First-principles data

We ran r2SCAN shifted to the HSE06 gap on monoclinic Na<sub>3</sub>In<sub>2</sub>GaO<sub>6</sub> (C2/m) and found that its RI (λ = 589 nm, ⊥ ab plane) is 1.81, its refractive index n along [100] at λ = 589 nm is 1.90 and its n (E ∥ b, λ = 589 nm) is 1.90.

We ran r2SCAN shifted to the HSE06 gap on Mg2PaOsO8 (Cmmm) and found that its refractive index n along [100] at λ = 589 nm is 2.76, its n (E ∥ b, λ = 589 nm) is 2.13 and its index of refraction along c at a wavelength of 589 nm is 3.62.

When KAgCoCl6 (C2) is calculated with r2SCAN+U+rVV10 shifted to the HSE06 gap, the n(589 nm) at 14° from c is 2.35, the 589 nm refractive index along an indicatrix axis inclined at 14° to a is 3.06 and the n (E ∥ b, λ = 589 nm) is 3.27.

When orthorhombic Rb<sub>2</sub>PbF<sub>4</sub> (Pbam) is calculated with r2SCAN shifted to the HSE06 gap, the refractive index n along [100] at λ = 589 nm is 1.57, the n (E ∥ b, λ = 589 nm) is 1.58 and the index of refraction along c at a wavelength of 589 nm is 1.60.

When orthorhombic K<sub>2</sub>P<sub>3</sub> (Fddd) is calculated with r2SCAN+rVV10 shifted to the HSE06 gap, the refractive index n along [100] at λ = 589 nm is 3.83, the n (E ∥ b, λ = 589 nm) is 3.45 and the index of refraction along c at a wavelength of 589 nm is 2.21.

We ran r2SCAN+U shifted to the HSE06 gap on monoclinic Mo<sub>2</sub>O<sub>2</sub>(PO<sub>4</sub>)(P<sub>2</sub>O<sub>7</sub>) (Cc) and found that its index of refraction at 589 nm approximately perpendicular to the bc-plane is 1.83, its n(589 nm) at 6° from c is 1.83 and its n (E ∥ b, λ = 589 nm) is 1.91.

When rhombohedral Mn<sub>3</sub>W(PO<sub>4</sub>)<sub>6</sub> (R3) is calculated with r2SCAN+U shifted to the HSE06 gap, the n<sub>o</sub>(589 nm) is 2.10 and the index of refraction along c at a wavelength of 589 nm is 2.09.

When RbFe2S3 (Cmcm) is calculated with r2SCAN shifted to the HSE06 gap, the refractive index n along [100] at λ = 589 nm is 2.86, the n (E ∥ b, λ = 589 nm) is 2.31 and the index of refraction along c at a wavelength of 589 nm is 2.94.